chalcopyrite MgGeAs2, Al dopant on a Mg site, at the allowed chemical potentials that minimize its formation energy by r2SCAN with HSE06 band edges (remark: further charges may be stable) → formation energy with Fermi level in mid gap 0.46 eV
Mg2ZnSeS2 in #36, antisite Mg on the Zn sublattice, at the allowed chemical potentials that minimize its formation energy by r2SCAN with HSE06 band edges → formation energy with Fermi level in mid gap -0.09 eV
smithsonite (ZnCO3) in #167, O vacancy, at the allowed chemical potentials that minimize its formation energy by r2SCAN with HSE06 band edges → formation energy with Fermi level in mid gap 2.60 eV
Nb9VO25 in I-4, O vacancy, site 8g at 0.18 0.78 0.01, in the growth that favours it most by r2SCAN with HSE06 band edges (remark: further charges may be stable; By its imaginary polar vibration the perfect crystal would distort at 0 K, and these numbers are for the undistorted form) → formation energy with Fermi level in mid gap -1.15 eV